Computed values

With r2SCAN, we obtain for KMo3S3 [P6_3/m] an E_form of -0.95 eV/atom.

With r2SCAN, we obtain for ScNiCuAl [F-43m] an E_form of -0.51 eV/atom.

With r2SCAN+U, we obtain for langbeinite-type K2Ni2(SO4)3 an E_form of -1.75 eV/atom.

Calculations on In6SnBr8 [R-3] with r2SCAN+rVV10 yield an E_form of -0.71 eV/atom.

With r2SCAN, we obtain for Ce5Si3 [P6_3/mcm] an E_form of -0.60 eV/atom.

Calculations on La2ScRh3Ge4 [P-4m2] with r2SCAN yield an E_form of -0.91 eV/atom.

With r2SCAN, we obtain for Ca3Pt8As [R3m] an E_form of -0.81 eV/atom.

With r2SCAN, we obtain for Sc6MgRu5 [Immm] an E_form of -0.52 eV/atom.

With r2SCAN, we obtain for BaNi3Ga2 [P6/mmm] an E_form of -0.29 eV/atom.

Calculations on BaCaAg [P2_1/c] with r2SCAN yield an E_form of -0.18 eV/atom.

With r2SCAN+rVV10, we obtain for ordered Hf0.25Zr0.75S2 [R-3m] an E_form of -1.79 eV/atom.

With r2SCAN, we obtain for ordered YCu2Sn0.5Ge1.5 [P-4m2] an E_form of -0.47 eV/atom.

Calculations on La2Ir3CuAs4 [P-4m2] with r2SCAN yield an E_form of -0.86 eV/atom.

With r2SCAN, we obtain for MgHf2Zr2 [Cmcm] an E_form of 0.03 eV/atom.

Calculations on LaB2O4Br [P-1] with r2SCAN yield an E_form of -2.88 eV/atom.

With r2SCAN+rVV10, we obtain for Cs2Ag2SnS4 [P42/mcm] an E_form of -0.78 eV/atom.

With r2SCAN, we obtain for Ba2Ni5Ga4 [Fmmm] an E_form of -0.31 eV/atom.

With r2SCAN+rVV10, we obtain for RbCmSiS4 [Pnma] an E_form of -1.61 eV/atom.

With r2SCAN, we obtain for Sc2ZnAl3 [P6_3/mmc] an E_form of -0.49 eV/atom.

Calculations on USnO [P4/nmm] with r2SCAN yield an E_form of -1.97 eV/atom.

Calculations on C4H8Cl2CoO2 [C2/c] with r2SCAN+rVV10 yield an E_form of -0.48 eV/atom.

Calculations on Na2MnGeCl6 [R3] with r2SCAN+U yield an E_form of -1.56 eV/atom.

Calculations on ordered BaZn2Ge0.5Si1.5 [P-4m2] with r2SCAN yield an E_form of -0.34 eV/atom.

Calculations on β-silver iodate with r2SCAN+rVV10 yield an E_form of -0.37 eV/atom. Experimentally, AgIO3 (Pca21) has a formation enthalpy of -40.9 kcal/mol (298 K).